Formula & Space group & System & Method & Remark & Result \\
\hline
LiScC2O6 & R-3 & Ge substituting for C, 1 in 8 & HSE06 hybrid DFT & doubtful: two programs disagree under PBEsol & substitution energy 1.25 eV \\
Sc2Co2Si & P-1 & neutral silicon-site vacancy, 30-atom cell & HSE06 hybrid DFT & doubtful: the average over energy may be far from the value at the Fermi level itself, and can even change the other way & density of states within about 0.4 eV of the Fermi level 0.528 states/eV per atom \\
Pt4Ni4Ga & - & (100) film, about 8 Å thick (on the ordered crystal's own axes), with Co for the outermost Ni & HSE06 hybrid DFT & - & magnetic moment 0.75 μB/atom \\
Ca2Rh2Sb & C2/c & - & PET-OMat-S (machine-learned potential) & - & bulk modulus 70 GPa \\